glassy Lu$_{0.37}$Hf$_{0.34}$Ti$_{0.29}$O$_x$ by r2SCAN+rVV10 (remark: a learned potential made the glass) -> density 7.73 g/cm³